{"formula": "CsNa2P", "sg": "R3m, no. 160", "xc": "PBEsol", "V/N [Å3/atom]": 34}
{"formula": "Ba2TiNbO6", "sg": "Fm-3m, no. 225", "xc": "PBEsol", "V/N [Å3/atom]": 13}
{"formula": "AgCuAl2O4", "sg": "P-6m2", "case": "-3.6% biaxial strain in the (0001) plane", "xc": "r2SCAN", "V/N [Å3/atom]": 10}
{"formula": "Ti2WSi2", "sg": "P4/mbm, no. 127", "xc": "HSE06", "V/N [Å3/atom]": 15}
{"formula": "FePtMnNi5", "sg": "P4/mmm", "xc": "HSE06", "V/N [Å3/atom]": 12}
{"formula": "anti-CdI2-type Ti2O", "xc": "r2SCAN", "V/N [Å3/atom]": 12}
{"formula": "CsCdSb", "sg": "P63/mmc", "xc": "MACE-MPA-0+D3(BJ) (machine-learned potential)", "V/N [Å3/atom]": 40}
{"formula": "CaIrMnSi2", "sg": "I-4m2, no. 119", "xc": "HSE06", "V/N [Å3/atom]": 17}
{"formula": "AgZnVSO3", "sg": "P1, no. 1", "xc": "MACE-MPA-0 (machine-learned potential)", "V/N [Å3/atom]": 18}
{"formula": "VTiWSi6", "sg": "P2", "xc": "PET-OMAD-S (machine-learned potential)", "V/N [Å3/atom]": 13}
{"formula": "Rb2KTlI4", "sg": "P2/m", "case": "-2.4% uniaxial strain along [100]", "xc": "PBEsol", "V/N [Å3/atom]": 45}
{"formula": "ordered Zr0.5Ti0.5Te2", "sg": "C2/m, no. 12", "case": "at a pressure of 2 GPa", "xc": "rVV10", "V/N [Å3/atom]": 28}
{"formula": "In3Al4P4As3", "sg": "R3m", "case": "at 2 GPa", "xc": "PET-OMat-S (machine-learned potential)", "V/N [Å3/atom]": 24}
{"formula": "ordered ZnS0.8Te0.2", "sg": "P3m1, no. 156", "case": "under uniaxial strain of -3% in the [1-100] direction", "xc": "r2SCAN", "V/N [Å3/atom]": 21}
{"formula": "Rh2CuSi2", "sg": "P4/mbm", "xc": "r2SCAN", "V/N [Å3/atom]": 13}
{"formula": "Ta4Nb3", "sg": "P6/mmm, no. 191", "xc": "HSE06", "V/N [Å3/atom]": 18}